{"formula": "SnAs2Se2Te2", "sg": "R3m", "xc": "SevenNet-l3i5 (machine-learned potential)", "remark": "doubtful: it includes the strain energy of another functional's geometry", "formation energy per atom [eV/atom]": -0.14}
{"formula": "HgB₂ZrO₆", "sg": "R3̄", "xc": "MACE-MPA-0 (machine-learned potential)", "formation energy per atom [eV/atom]": -2.42}
{"formula": "Sr2ZrRuO6", "sg": "I4/m", "xc": "MACE-MPA-0 (machine-learned potential)", "formation energy per atom [eV/atom]": -2.66}
{"formula": "Cs₂RbTaSe₈", "sg": "I4̄2m", "xc": "DFT-LDA", "formation energy per atom [eV/atom]": -0.73}